First-principles data

| compound | space group | system | functional | remark | result |
|---|---|---|---|---|---|
| InAl2B2As5 | Cm | (010) surface, 7.5 Å film | BEEF-vdW | - | VBM depth below vacuum 5.43 eV |
| Ti₃MoRh (001) | Cmcm | 4.4 Å film | HSE06 | doubtful: it includes the strain energy of another functional's geometry | surface energy 2.22 J/m2 |
| La₂PtN₂ (110) | I4/mmm | 10.5 Å film | HSE12+SOC | - | calculated lowest direct bandgap 0.497 eV |
| TaNbN | P21/m | (001) surface, 10.8 Å film | LDA | - | vacuum work function 3.94 eV |
| Cd5Hg7S12 | Pm | - | MS0 | doubtful: it includes the strain energy of another functional's geometry | mixing enthalpy with respect to R3m CdS and R3m HgS 2.523 meV/atom |
| Mn₂Fe (001) | C2/c | 3.9 Å film | MEAM (force field) | - | surface energy 1.54 J/m2 |
| Sc3Ag3InSe8 | R-3m | neutral In-on-Sc antisite, 30-atom cell, from the pure elements | PET-MAD-S 1.6 (machine-learned potential) | - | formation energy E_f 3.31 eV |
| Ti6Ir7Al16 | Fm-3m | Cd substituting for Al (13-fold site), 1 in 16 | r²SCAN+D3(BJ)-ATM+SOC | doubtful | N(E) within ~0.4 eV of EF 0.532 states/eV per atom |
| ordered Hf₀.₅Zr₁.₅N | Amm2 | S atom occupying a N lattice site (next to 1 Hf and 5 Zr), 1 in 8 | HSE03 | - | N(E) within ~0.4 eV of EF 0.366 states/eV per atom |
| In₂Ga₄P₅As | P3m1 | Pb atom occupying a Ga lattice site (site 2 of 4), 6.25% Pb | revPBE0 | doubtful: the run may have ended in a false, metastable or unconverged electronic or spin state | calculated largest gap near EF 0.489 eV; calculated E_LUMO − E_HOMO 0.000 eV; net spin magnetic moment per cell 0.000 μB; maximum local spin moment 0.000 μB |
| Rb₂PdBr₄Cl₂ | I4/mmm | neutral antisite Pd on the Br sublattice, 36-atom cell, from the pure elements | HSE06 | doubtful: it includes the strain energy of another functional's geometry | formation energy E_f 0.32 eV |
| Mg2Sc2MnS6 | - | (110) film, about 10 Å thick (on the ordered crystal's own axes), with Se for the outermost S | HSE06 | - | VBM depth below vacuum 5.98 eV |
| CdSn8 | I4/mmm | - | SevenNet-0 (machine-learned potential) | doubtful: it relaxed to a cell whose proportions differ from the given one's by over 8% | enthalpy of formation 0.03 eV/atom |
| ScCo₂NiC | P4/mmm | neutral antisite C on the Ni sublattice, 30-atom cell, from the pure elements | SevenNet-l3i5 (machine-learned potential) | - | formation energy E_f 1.90 eV |
| RbIn₅S₈ | C2/m | P atom occupying a S lattice site (site 4 of 4), 1 in 16 | PBEsol | - | net spin magnetic moment per cell 0.999 μB; maximum local spin moment 0.284 μB |
| Cs₂KRbTeSe₅ | Cm | - | optPBE-vdW | - | mean atomic volume 37.0 Å^3/atom |
| CoAl₁₂ | Im-3 | - | MACE-MPA-0 (machine-learned potential) | - | enthalpy of formation -0.08 eV/atom |
| L12 Ni₃Ge (311) | Pm-3m | 4.3 Å film | WC | - | calculated Eg 0.00 eV |
| Ti₃Rh₂Pt₂ (001) | C2/m | 6.3 Å film | SG4 | - | surface energy 2.36 J/m2 |
| Ti₃GaAl₂ | - | (100)-oriented slab, about 8 Å thick ({112} on the underlying tetragonal axes), with In for the outermost Al | PBEsol | - | vacuum work function 4.19 eV |
| Y2GeAs | Cmcm | (001) surface, 7.9 Å film | LDA | - | vacuum work function 3.60 eV |
| Sc4Al3N7 | Cm | neutral Sc vacancy (site 2 of 4), 42-atom cell | HISS | doubtful | calculated largest gap near EF 1.235 eV; net spin magnetic moment per cell 1 μB |
| Fe₃Co₄ | R-3m | - | HISS | - | N(E) within ~0.4 eV of EF 0.180 states/eV per atom; near-EF spin polarization -4.44 %; maximum local spin moment 3.281 μB |
| InAl₃P₃Sb (11-20) | R3m | 8.1 Å film | r2SCAN | - | VBM depth below vacuum 5.38 eV |